Calculated properties

When TlAc2PuO8 in P2/m, No. 10 is calculated with r2SCAN shifted to the HSE06 gap, the onset of direct absorption at 1 per μm is 3.06 eV, the calculated onset above band gap is 0.21 eV, the onset of direct absorption at 10 per μm is 3.33 eV, the direct absorption at 589 nm is 0.00 per μm and the efficiency of an ideal solar cell 0.5 μm thick by direct absorption is 3.9 %. We ran r2SCAN meta-GGA on V4MnRu3 in P4/mmm, No. 123 and found that its Curie Weiss temperature is -2580 K and its magnon bandwidth is 749 meV. When CuSb2Xe4F20 in I-4, No. 82 is calculated with r2SCAN+rVV10, the elastic constant (C16) is -0.1 GPa. We ran r2SCAN meta-GGA on Co4Rh in I4/m, No. 87 and found that its permittivity at 633 nm (ε1) is -7.4 and its permittivity at 633 nm (ε2) is 24. We ran r2SCAN meta-GGA on Al2MoO4(TeO3)2 in Pnma, No. 62 and found that its quadrupole coupling size (Mo) is 4.61 MHz and its highest NQR line (Mo) is 1.33 MHz. When CaMg4Rh in Pmma, No. 51 is calculated with r2SCAN meta-GGA, the width of hyperbolic range is 0.00 eV and the mean interband ε2 from 800 to 2500 nm is 42. When ordered Sr0.25Ca0.75Ag in P4/mmm, No. 123 is calculated with r2SCAN meta-GGA, the mean Bader charge (Sr) is 1.28 e, the mean Bader charge (Ca) is 1.34 e and the mean Bader charge (Ag) is -1.32 e. We ran r2SCAN+rVV10 on Na2ZrBr6 in R-3, No. 148 and found that its electron effective mass is 4.60 electron masses.